Compound & Space group & System & Functional & Remark & E_form [eV atom⁻¹] \\
\hline
Ba4SrPbCa2Se6S2 & No. 1 & - & r2SCAN+rVV10 & doubtful: it includes the strain energy of another functional's geometry & -2.15 \\
Li2RaGeSe4 & No. 121 & - & r²SCAN & - & -1.32 \\
PtAg8 & No. 139 & - & SOGGA & doubtful: it includes the strain energy of another functional's geometry & 0.02 \\
Ba8Cu5AuZn2 & No. 42 & - & r²SCAN & doubtful: it relaxed to a cell whose proportions differ from the given one's by over 8% & -0.13 \\
Zr2Ni3 & No. 64 & - & LDA & doubtful: it includes the strain energy of another functional's geometry & -0.41 \\
TaNiGe & No. 62 & - & optB86b-vdW & doubtful: it includes the strain energy of another functional's geometry & -0.42 \\
Hf4Pd2Ag3Au3 & No. 107 & - & optPBE-vdW & - & -0.48 \\
RuNi2Cu & No. 187 & - & LDA & doubtful: it includes the strain energy of another functional's geometry & 0.10 \\
B8As3P5 & No. 8 & - & PET-MAD-S 1.6 (machine-learned potential) & - & -0.31 \\
Ga2Al2P3Sb & No. 156 & - & SOGGA & - & -0.28 \\
Ti3Ir2NiGa3 & P-62m & - & r2SCAN+rVV10 & - & -0.81 \\
Rb2AuCl & R-3m & - & r²SCAN & - & -1.23 \\
ordered Hf0.2Ti0.8N & No. 139 & - & GGA-PBEsol & - & -1.89 \\
Cs2TlCl5 & No. 107 & - & r²SCAN & - & -1.64 \\
AlB7N4P4 & No. 8 & 2D sheet, 1 layer & HSE06+D3(BJ) & doubtful: it includes the strain energy of another functional's geometry & -0.33 \\
PbCdSn2Se4 & No. 66 & - & r²SCAN & - & -0.51 \\
Fe4AsPO11 & P1 & - & TM & not the ground state; doubtful: it includes the strain energy of another functional's geometry & -1.45 \\
tetragonal CsAgCl2 & - & - & r2SCAN+D4 & doubtful: it includes the strain energy of another functional's geometry & -1.47 \\
Hf2Ni2AlAs & No. 122 & - & r²SCAN & - & -0.77 \\
SrTeO4 & P2/c & - & r²SCAN & - & -1.89 \\
SrCaCo4Ga3B & C2 & - & r²SCAN & - & -0.16 \\
MgFe6Ge4 & No. 166 & - & r²SCAN & doubtful & -0.04 \\
MgBrAt & No. 12 & 2D sheet, 1 layer & r2SCAN+D3(BJ) & - & -1.49 \\
Zr2TaSe5Te & Cm & - & rev-vdW-DF2 & doubtful: it includes the strain energy of another functional's geometry & -1.10 \\